bixbyite In2O3, complex of a magnesium dopant on an indium site and a molybdenum dopant on an indium site, charge +1, spin 1/2, on the In site with 6 O at a mean 2.18 Å and the In site with 6 O at a mean 2.19 Å, about C1 symmetry, nucleus: In with 6 O at 2.12 to 2.27 Å, 3.4 Å from the atom with the most spin by hybrid DFT (HSE06) (remark: the isotropic part lacks core polarization) → principal ¹¹⁵In hyperfine value (smallest in size) 193 MHz, principal ¹¹⁵In hyperfine value (middle in size) 193 MHz, principal ¹¹⁵In hyperfine value (largest in size) 207 MHz